Computed values

We ran PET-MAD, by classical dynamics at 300 K on ZnSiAsP [I212121] (temperature: 1000) and found that its linear expansion coefficient α at room temperature from uMLIP molecular dynamics is 7.9 10⁻⁶/K.

We ran PET-MAD, by classical dynamics at 300 K on Sr2PdIn3 [Cm] (temperature: 800) and found that its linear expansion coefficient α at room temperature from uMLIP molecular dynamics is 20.9 10⁻⁶/K.

When Hf4N3 [R-3m] (temperature: 1600) is calculated with PET-MAD, by classical dynamics at 300 K, the linear expansion coefficient α at room temperature from uMLIP molecular dynamics is 9.0 10⁻⁶/K.